Calculated properties

With PBE, we obtain for rock-salt scandium(III) nitride (space group Fm-3m) (+1% (111) biaxial strain) a lowest optical phonon at the zone centre (negative if imaginary) of 262.5 cm⁻¹.
With rSCAN, we obtain for WZ indium monoarsenide a lowest optical phonon at the zone centre (negative if imaginary) of 42.66 cm⁻¹.
With PBE, we obtain for ordered PbS0.5Se0.5 (space group R-3m) (-0.5% strain applied along the [1-100] axis) a lowest optical phonon at the zone centre (negative if imaginary) of 34.05 cm⁻¹.
Calculations on titanium monosilicide (space group Cmmm) (shear strain of +1.12% between the [010] and [001] directions) with PBEsol yield a lowest optical phonon at the zone centre (negative if imaginary) of 143.5 cm⁻¹.
With SevenNet-0 (machine-learned potential), we obtain for ZnHfO3 (space group R3c) a lowest optical phonon at the zone centre (negative if imaginary) of 77.59 cm⁻¹.
Calculations on ordered Ta0.2Nb0.8N (space group P-6m2) with PET-OMat-S (machine-learned potential) yield a lowest optical phonon at the zone centre (negative if imaginary) of 94.74 cm⁻¹.
With PBEsol, we obtain for diindium pentatelluride (space group I4/m) (+1.5% strain applied along the [001] axis) a lowest optical phonon at the zone centre (negative if imaginary) of 39.28 cm⁻¹.
Calculations on ordered W0.5Mo0.5Se2 (space group P-6m2) (-0.75% strain applied along the [0001] axis) with GFN1-xTB (tight binding) yield a lowest optical phonon at the zone centre (negative if imaginary) of 21.90 cm⁻¹.
Calculations on 2H-WSSe (space group P63mc) (shear strain of +1.5% between the [1-100] and [11-20] directions) with GFN1-xTB (tight binding) yield a lowest optical phonon at the zone centre (negative if imaginary) of 23.12 cm⁻¹.
With rev-vdW-DF2, we obtain for h-boron nitride (space group P63/mmc) (+1% strain applied along the [1-100] axis) a lowest optical phonon at the zone centre (negative if imaginary) of 35.04 cm⁻¹.
With PET-MAD-S 1.6 (machine-learned potential), we obtain for Mo2P3F3 (space group Cmmm) a lowest optical phonon at the zone centre (negative if imaginary) of -165.5 cm⁻¹.
Calculations on Ge5C7 (space group P3m1) with MACE-MPA-0 (machine-learned potential) yield a lowest optical phonon at the zone centre (negative if imaginary) of 35.04 cm⁻¹.
Calculations on B2PN (space group P-4m2) with PBEsol yield a lowest optical phonon at the zone centre (negative if imaginary) of 402.6 cm⁻¹.
Calculations on ordered Si0.5Ge0.25Sn0.25 (space group P3m1) (-1.5% (0001) biaxial strain) with PET-OMAD-S (machine-learned potential) yield a lowest optical phonon at the zone centre (negative if imaginary) of 54.08 cm⁻¹.
Calculations on 1T-platinum(IV) selenide (+2.4% strain applied along the [1-100] axis) with PBE+D3(BJ) yield a lowest optical phonon at the zone centre (negative if imaginary) of 151.3 cm⁻¹.
With PBE+D3(BJ), we obtain for hexagonal close-packed elemental magnesium (+1.5% (10-10) biaxial strain) a lowest optical phonon at the zone centre (negative if imaginary) of 126.4 cm⁻¹.